Formula	Symmetry	System	Method	Remark	Result
low quartz (silicon dioxide)	-	defect pair of a carbon atom occupying an oxygen lattice site and a boron atom occupying a silicon lattice site, charge 0, spin 1/2, about C1 symmetry, nucleus: O with 2 Si at 1.61 to 1.62 Å, 2.79 Å from the atom with the most spin	r²SCAN on HSE06 geometries	in a test radical the isotropic part was over 25% off the all-electron value	a$_{iso}$(¹⁷O) -6.43 MHz; ¹⁷O anisotropic HFCC A$_{aniso}$ (A∥ = A$_{iso}$ + 2A_aniso) -3.02 MHz
bare molybdenum(110)	-	reaction Mo(C6H6)2 → C12H11Mo* + H* (by C-H scission) at a full inhibitor layer of bis(dimethylamino)dimethylsilane (bound by SiMe2(NMe2)2 → SiC6H17N2* + ½ H2; 2.0 per nm²), 1.54 nm² supercell, gas pressure 10 Pa	transition-state theory on rev-vdW-DF2//r²SCAN+rVV10	not checked against measurements; a structure isn't fully relaxed; an unconfirmed saddle; the inhibitors move aside, over an unknown barrier; with estimated vibrations	log10 of the reaction probability per surface collision at 250 °C -16.4
loss of one I atom from adsorbed SiHI$_3$ to the surface, forming SiHI$_2$* and I*, on Si-terminated TaSi$_2$(10$\bar{1}$2)	-	-	RPBE//rev-vdW-DF2	not checked against measurements; the surface itself rearranges	reaction energy with each species adsorbed separately -1.01 eV
anatase titania	I4$_1$/amd	iron atom occupying a titanium lattice site, charge +1, spin 3/2, about D2d symmetry, nucleus: Ti with 6 O at 1.88 to 2.01 Å, 3.04 Å from the atom with the most spin, mean of 4 alike	r²SCAN on HSE06 geometries	hardly checked against measurements for such a metal; a lower, rearranged state exists; in a test radical the isotropic part was over 25% off the all-electron value	⁴⁷Ti Fermi contact term a$_{iso}$ -1.37 MHz; dipolar hyperfine constant T for ⁴⁷Ti (A∥ = a$_{iso}$ + 2T) -0.26 MHz
the aqueous cleavage of the Si-Br bond of Si(SiH3)3-Br (a cluster model of silicon after a halogen's etch) by water (helped by F⁻)	-	3 further explicit waters, etchant at 1 mol/L, associative path	ωB97M-V/SMD//B3LYP-D4	this method missed its lab check; rough, as its top isn't a saddle	gas-phase electronic term ΔE‡_gas of the Gibbs energy of activation at 25 °C -51.9 kJ mol⁻¹; implicit-solvent correction to the activation free energy at 25 °C 19.4 kJ mol⁻¹; ZPE contribution to ΔG‡ at 25 °C 8.2 kJ mol⁻¹; thermal enthalpy contribution to ΔG‡ at 25 °C 2.4 kJ mol⁻¹; −TΔS‡ at 25 °C 49.5 kJ mol⁻¹
a-InGaZnO$_4$ at a low density of 5.24 g/cm³	-	O atom (bonded to 4 In at 2.11 to 2.38 Å), pristine structure from quench run 2	HSE06 on r²SCAN geometries	such values missed their lab check; a learned potential made the glass	¹⁷O QCC (C_Q) 2.89 MHz
rock-salt indium monotelluride	-	r²SCAN geometry	r²SCAN+SOC + Boltzmann transport with a constant mean free path	not checked against measurements; without dispersion, so weakly bound layers or chains may lie too far apart	[ρ(B) − ρ(0)]/ρ(0) (orbital, B ⊥ J, mean of three axes, Bλ = 100 T nm) 0.091 %; [ρ(B) − ρ(0)]/ρ(0) (orbital, B ⊥ J, mean of three axes, Bλ = 1000 T nm) 4.2 %; relative resistivity change from orbital motion in a longitudinal magnetic field, averaged over three axes at Bℓ = 100 T nm 0.025 %; relative resistivity change from orbital motion in a longitudinal magnetic field, averaged over three axes at Bℓ = 1000 T nm 1.7 %
acidic Si–N hydrolysis (cluster: Si(NH$_2$)$_3$-N(CH$_3$)SiH$_3$, model for: SiCN, etchant: aq. H$_3$O⁺)	-	3 additional explicit water molecules, 1 M etchant, associative pathway, not the lowest path found	ωB97M-V/SMD//B3LYP-D4	this method missed its lab check; ωB97M-V's Si-N barriers are far below those from measured etch rates	Gibbs free energy barrier at 25 °C (largest rise from the reactants or any preceding minimum) 72.5 kJ mol⁻¹
gas-phase DEA reaction GeH$_2$I + e⁻ → GeH$_2$⁻ + I	-	-	r²SCAN-D4//ωB97X-D3(BJ)	not checked against measurements	thermochemical reaction threshold ΔE(0 K) 0.80 eV
oxidative reaction of H$_2$O$_2$ with the Si–H bond of Si(GeH$_3$)$_3$–H (a molecular model of SiGe) in aqueous medium	-	reactants plus 3 explicit H2O, etchant conc. 1 M, multistep oxidative route	PBE0-D3(BJ)/SMD//B3LYP-D4	this method missed its lab check; the change with temperature is unreliable	per-bond log10 TST rate (rate in s⁻¹) for 1 M etchant at T = 80 °C -8.3
Zn-doped polar orthorhombic HfO$_2$ (Pca2₁) with Zn on 9.38% of cation sites and charge-compensating vacancies on 4.69% of O sites	-	at zero stress, single quasirandom Hf$_{29}$Zn$_3$O$_{61}$ supercell without domain walls, tensor axes: 1 long axis, 3 along P (P = 0 in fluorite)	DFT (LDA)	not checked against measurements	elastic tensor component C$_{44}$ 68 GPa; elastic tensor component C$_{55}$ 70 GPa; elastic tensor component C$_{66}$ 97 GPa
gas-phase dissociation SiMe(OH) → Si(OH) + CH3	-	-	CCSD(T)//ωB97X-D3(BJ)	not checked against measurements	bond dissociation energy at 0 K 3.15 eV
*Si$_2$H$_6$ + *I → *SiH$_3$SiH$_2$ + *HI on Cu(111)	-	-	optB88-vdW//rev-vdW-DF2	not checked against measurements; an adsorbate has partly split	reaction energy with each species adsorbed separately 1.48 eV
gaseous FeI(CO)	-	name: carbonyliodoiron	ωB97M-V//ωB97X-D3(BJ)	not checked against measurements; spin-contaminated	electron affinity (adiabatic) 1.47 eV
chlorinated monoclinic HfO2(-111), with 9.2 Cl per nm²	-	ligand transfer Cl* + CH3COOH → CH3COO* + HCl, which hands CH3COO to a top Hf atom (originally bonded to 4 O and 3 Cl), 1.31 nm² cell	r²SCAN+rVV10	not checked against measurements; a far lower form of the product probably exists; includes the strain of a crowded layer; the product has a lower form	overall reaction energy, separated reactants to separated products 0.06 eV; product desorption energy 0.32 eV
a-In–Ga–Zn–O with cation ratio In:Ga:Zn = 2:1:1	-	O atom (bonded to 3 In and 1 Zn; 3.28 Å from the defect) at an O vacancy (charge +2; the missing O was bonded to 2 In and 1 Zn; nearest metals In at 2.5 Å, In at 2.5 Å, Zn at 2.6 Å, Ga at 2.7 Å and Ga at 3.4 Å)	DFT (r2SCAN)	such values missed their lab check; a learned potential made the glass	¹⁷O QCC (C_Q) 2.20 MHz; η$_Q$ 0.63